Computed values

TiRh2Ga2 [P-3m1] | r2SCAN | density 8.23 g/cm^3 | energy relative to the most stable decomposition products 146 meV/atom | atomisation energy per atom 4.92 eV atom⁻¹ | Fermi-level density of states 0.66 per eV per atom
La3Mg3HfNbO12 [Ia-3, cubic] | r2SCAN | density 5.84 g/cm^3 | energy relative to the most stable decomposition products 21 meV/atom | atomisation energy per atom 6.62 eV atom⁻¹
Tl2TiO3 [P21/m] | r2SCAN | density 6.97 g/cm^3 | energy relative to the most stable decomposition products -45 meV/atom | atomisation energy per atom 4.96 eV atom⁻¹
PdPtSe2 [P42/mmc, tetragonal] | r2SCAN | density 8.76 g/cm^3 | atomisation energy per atom 4.08 eV atom⁻¹ | Fermi-level density of states 0.10 per eV per atom
ScZr3C3Sb [P63mc] | r2SCAN | density 6.38 g/cm^3 | atomisation energy per atom 6.77 eV atom⁻¹ | Fermi-level density of states 0.322 per eV per atom
NiPb2 [I4/mcm, tetragonal] | r2SCAN | density 12.14 g/cm^3 | energy relative to the most stable decomposition products 144 meV/atom | atomisation energy per atom 3.28 eV atom⁻¹ | Fermi-level density of states 0.64 per eV per atom
LaOS [Cmce, orthorhombic] | r2SCAN | density 5.29 g/cm^3 | energy relative to the most stable decomposition products -2 meV/atom | atomisation energy per atom 6.14 eV atom⁻¹
LiGdMg2(BF4)8 [P-1, triclinic] | r²SCAN+rVV10 | density 3.08 g/cm^3 | atomisation energy per atom 5.32 eV atom⁻¹